Calculated properties

## ordered Mg0.4Zn0.6O (Cm), point defect Al_Zn (site 3 of 3), substitution level 1/9
MACE-MPA-0 (machine-learned potential) results
energy of substitution: -2.8 eV